Simulation summary

We ran PBEsol on HSE06 bands+SOC on Al2PSb [P-4m2] (+1.5% uniaxial strain along [001]) and found that its 300 K mobility of holes averaged over directions perpendicular to the stress is 775.8 cm² V⁻¹ s⁻¹.
When AlBP2 [R3m, #160] is calculated with PBEsol on HSE06 bands+SOC (remark: doubtful), the 300 K mobility of holes averaged over directions perpendicular to the stress is 365.1 cm² V⁻¹ s⁻¹.